First-principles data

DFT (r2SCAN) gives Cu on Ga's site next to N on As's site in zinc-blende GaAs (space group F-43m) (charge -2, C3v symmetry, local vibrational mode: the 2nd highest of 2) a ν_harm(¹⁵N) − ν_harm(¹⁴N) for isotopic substitution of the defect N of -12.3 cm^-1.

DFT (r2SCAN) predicts that a carbon atom occupying an oxygen lattice site in ordered Hf₀.₅Zr₀.₅O₂ (space group Pc, #7) (polar orthorhombic phase, Hf and Zr in alternate (001) planes, charge +3, at a 4-fold site of O, C1 symmetry, local vibrational mode: the highest of 2) (remark: its lab check passed, but had no case like this) has a harmonic isotopic shift Δν relative to ¹²C on ¹³C labeling of the defect's C atom of -24.6 cm^-1.

DFT (r2SCAN) gives a nitrogen–vacancy defect pair (N_Se–V_Se) in 2H-tungsten(IV) selenide (2H polytype, at the measured lattice, charge 0, C1 but nearly C3v symmetry, local vibrational mode: the highest of 3, mainly a stretch of W-N) a ν_harm(¹⁵N) − ν_harm(¹⁴N) for isotopic substitution of the defect N of -22.8 cm^-1.

DFT (r2SCAN) gives a carbon–carbon defect pair (C_O–C_O) in hafnium dioxide (space group Pca2₁, #29) (charge +4, at a 4-fold site of O, C1 symmetry, local vibrational mode: the highest of 4, shared by the defect's C and C) (remark: its lab check passed, but had no case like this) a ¹²C→¹³C isotope shift of the harmonic frequency with both defect C atoms substituted of -58.5 cm^-1.

DFT (r2SCAN) predicts that C on Si's site next to interstitial H in 3C-SiC (space group F-43m) (3C polytype, charge +1, C3v symmetry, local vibrational mode: the highest of 4, mainly a stretch of C-H) has a harmonic frequency shift on replacing the defect's hydrogen with deuterium of -796.7 cm^-1, a harmonic frequency ratio r = ω(H)/ω(D) for deuterium substitution of the defect's hydrogen of 1.367 and an isotopic shift Δω in the harmonic approximation (¹³C relative to ¹²C at a site 1.09 Å from the H of the defect) of -7.4 cm^-1.

DFT (r2SCAN) predicts that a nitrogen–oxygen defect pair (N_P–O_P) in zinc-blende gallium(III) phosphide (space group F4̄3m, #216) (charge +1, Cs symmetry, local vibrational mode: the 4th highest of 6, shared by the defect's N and O) (remark: may lie within the host's longitudinal optical band) has a ν_harm(¹⁵N) − ν_harm(¹⁴N) for isotopic substitution of the defect N of -5.0 cm^-1 and a harmonic wavenumber shift Δν on substituting ¹⁸O for ¹⁶O at the defect's oxygen site of -17.0 cm^-1.

DFT (r2SCAN) predicts that a boron–lithium defect pair (B_Ga–Liᵢ) in alpha-gallium(III) nitride (charge +1, Cs symmetry, local vibrational mode: the 4th highest of 9, mostly of atoms other than the defect's Li and B, in a phonon gap) (remark: its lab check passed, but had no case like this) has a change in harmonic wavenumber when the defect's boron-11 atom is replaced by boron-10 of 1.5 cm^-1.

DFT (r2SCAN) predicts that a fluorine–nitrogen defect pair (F_O–N_O) in rutile germanium oxide (space group P4₂/mnm, #136) (charge 0, C2v symmetry, local vibrational mode: the 2nd highest of 2) (remark: its lab check passed, but had no case like this; may lie within the host's longitudinal optical band) has a ν_harm(¹⁵N) − ν_harm(¹⁴N) for isotopic substitution of the defect N of -23.4 cm^-1.

DFT (r2SCAN) gives a hafnium–nitrogen defect pair (Hf_Zr–N_O) in monoclinic zirconium oxide (space group P2₁/c, #14) (charge +2, at a 3-fold site of O, C1 symmetry, local vibrational mode: the only one, mainly a stretch of O-N) (remark: its lab check passed, but had no case like this) a ν_harm(¹⁵N) − ν_harm(¹⁴N) for isotopic substitution of the defect N of -18.1 cm^-1 and a ¹⁶O → ¹⁸O isotope shift of the harmonic frequency for an O atom 1.39 Å from the defect N atom of -24.5 cm^-1.

DFT (r2SCAN) gives a magnesium–silicon defect pair (Mg_In–Si_In) in cubic indium(III) phosphide (space group F4̄3m, #216) (charge 0, Cs symmetry, local vibrational mode: the 5th highest of 12 found about its light atoms) (remark: further local modes may be missing; may lie within the host's longitudinal optical band) a ²⁴Mg → ²⁶Mg isotope shift of the harmonic frequency (defect Mg atom substituted) of -4.3 cm^-1.

DFT (r2SCAN) predicts that a vacancy–hydrogen defect pair (V_O–Hᵢ) in α-beryllia (charge -1, Cs symmetry, local vibrational mode: the 2nd highest of 3) has a harmonic frequency shift on replacing the defect's hydrogen with deuterium of -437.5 cm^-1 and a harmonic frequency ratio r = ω(H)/ω(D) for deuterium substitution of the defect's hydrogen of 1.348.

DFT (r2SCAN) gives a carbon–hydrogen defect pair (C_Ge–Hᵢ) in germanium-I (at the measured lattice, charge 0, C3v symmetry, local vibrational mode: the 2nd highest of 4, a bend or wag of H across its bond to C, 2-fold degenerate) a harmonic frequency shift on replacing the defect's hydrogen with deuterium of -237.3 cm^-1, a harmonic frequency ratio r = ω(H)/ω(D) for deuterium substitution of the defect's hydrogen of 1.338 and a harmonic isotopic shift Δν relative to ¹²C on ¹³C labeling of the defect's C atom of -2.5 cm^-1.

DFT (r2SCAN) predicts that a fluorine–titanium defect pair (F_O–Ti_Hf) in hafnium orthosilicate (space group I4₁/amd, #141) (charge 0, Cs symmetry, local vibrational mode: the only one, mainly a stretch of Si-F, in a phonon gap) (remark: its lab check passed, but had no case like this) has a Δω_harm (²⁸Si→³⁰Si, one Si at 1.65 Å from defect F) of -9.0 cm^-1.

DFT (r2SCAN) gives an interstitial hydrogen atom in cubic calcium difluoride (charge +1, D2h symmetry, local vibrational mode: the 3rd highest of 3, a bend or wag of H across its bonds to F and F) a harmonic frequency shift on replacing the defect's hydrogen with deuterium of -273.0 cm^-1 and a harmonic frequency ratio r = ω(H)/ω(D) for deuterium substitution of the defect's hydrogen of 1.370.

DFT (r2SCAN) predicts that a boron–phosphorus defect pair (B_Ge–P_Si) in zinc-blende Si₀.₅Ge₀.₅ (space group F4̄3m, #216) (an ordered alloy, charge 0, C3v symmetry, local vibrational mode: the 5th highest of 5, in a phonon gap) (remark: its lab check passed, but had no case like this) has a change in harmonic wavenumber when the defect's boron-11 atom is replaced by boron-10 of 1.3 cm^-1.

DFT (r2SCAN) gives interstitial H in rhombohedral LaAlO3 (space group R-3c) (charge -1, Ci symmetry, local vibrational mode: the 2nd highest of 3) a harmonic frequency shift on replacing the defect's hydrogen with deuterium of -295.9 cm^-1 and a harmonic frequency ratio r = ω(H)/ω(D) for deuterium substitution of the defect's hydrogen of 1.359.

DFT (r2SCAN) predicts that a carbon–vacancy defect pair (C_As–V_As) in zinc-blende aluminium arsenide (space group F4̄3m, #216) (charge 0, Cs symmetry, local vibrational mode: the 3rd highest of 11 found about its light atoms, mainly a stretch of Al-C) (remark: the defect has a further local mode, which wasn't calculated) has a harmonic isotopic shift Δν relative to ¹²C on ¹³C labeling of the defect's C atom of -18.5 cm^-1.

DFT (r2SCAN) gives a nitrogen–silicon defect pair (N_O–Si_Y) in cubic yttrium(III) oxide (space group Ia3̄, #206) (charge -2, C1 symmetry, local vibrational mode: the highest of 3, mainly a stretch of Si-N) (remark: its lab check passed, but had no case like this) a ν_harm(¹⁵N) − ν_harm(¹⁴N) for isotopic substitution of the defect N of -19.9 cm^-1 and a change in harmonic wavenumber when the defect's silicon-28 atom is replaced by silicon-30 of -8.0 cm^-1.

DFT (r2SCAN) predicts that interstitial C next to interstitial C in C (space group Fd-3m) (charge -1, C1 symmetry, local vibrational mode: the 8th highest of 9 found about its light atoms, mostly of atoms other than the defect's C and C) has a ¹²C→¹³C isotope shift of the harmonic frequency with both defect C atoms substituted of -6.4 cm^-1.

DFT (r2SCAN) gives an aluminum–vacancy defect pair (Al_Zn–V_Zn) in zinc-blende ZnS (charge -1, Cs symmetry, local vibrational mode: the 3rd highest of 5 found about its light atoms) (remark: the defect has a further local mode, which wasn't calculated) a vibrational isotope shift Δν in the harmonic approximation with one S lying 2.30 Å from the defect's Al changed from ³²S to ³⁴S of -2.8 cm^-1.

DFT (r2SCAN) predicts that a silicon–titanium defect pair (Si_In–Ti_In) in c-indium sesquioxide (charge +2, C1 symmetry, local vibrational mode: the 4th highest of 5 found about its light atoms, mostly of atoms other than the defect's Si) (remark: its lab check passed, but had no case like this) has a change in harmonic wavenumber when the defect's silicon-28 atom is replaced by silicon-30 of -2.2 cm^-1.

DFT (r2SCAN) predicts that a lithium–lithium defect pair (Li_Zn–Liᵢ) in B4 zinc(II) oxide (charge 0, Cs symmetry, local vibrational mode: the highest of 8, shared by the defect's Li and Li) (remark: its lab check passed, but had no case like this; the structure may be metastable in r2SCAN) has an isotope shift of the harmonic wavenumber for ⁶Li in place of ⁷Li at both of the defect's Li of 44.0 cm^-1.

DFT (r2SCAN) predicts that a lanthanum–hydrogen defect pair (La_Zr–Hᵢ) in zircon (ZrSiO₄) (charge 0, C1 symmetry, local vibrational mode: the 3rd highest of 4, mostly of atoms other than the defect's H, in a phonon gap) (remark: its lab check passed, but had no case like this) has a harmonic frequency shift on replacing the defect's hydrogen with deuterium of -15.0 cm^-1 and a harmonic frequency ratio r = ω(H)/ω(D) for deuterium substitution of the defect's hydrogen of 1.020.

DFT (r2SCAN) predicts that a chlorine–nitrogen defect pair (Cl_S–N_S) in 2H-molybdenum(IV) sulfide (space group P6₃/mmc, #194) (2H polytype, at the measured lattice, charge 0, C3v symmetry, local vibrational mode: the 2nd highest of 3) has a ν_harm(¹⁵N) − ν_harm(¹⁴N) for isotopic substitution of the defect N of -16.4 cm^-1.